First-principles data

Calculations on CaLaBi [#139] (elements: Bi and Ca) with r2SCAN meta-GGA yield a lowest Bi–Ca antisite pair formation energy of 3.34 eV.